First-principles data

Calculations on the band of the O-H stretch of weakly hydrogen-bonded OH bonded to Si (the 2nd highest in wavenumber of 3 such; one mode per cell) at the reacting site after the step Hf-O-H* + HfCl4 → Hf-O-HfCl3* + HCl (earlier: HfCl4 binds at O-H and loses Cl as HCl, then H2O replaces the grafted group's Cl with OH, releasing HCl (three times)) on alpha-cristobalite SiO$_2$ (101) surface carrying 4.9 × 10¹⁴ single silanols/cm² (cell area 1.6 nm²) with r2SCAN+rVV10 (remark: such values missed their lab check in r2SCAN+rVV10; the product may have lower forms; rough for a hydrogen-bonded group) yield an anharmonic wavenumber estimated from a Morse potential of 3497 cm^-1.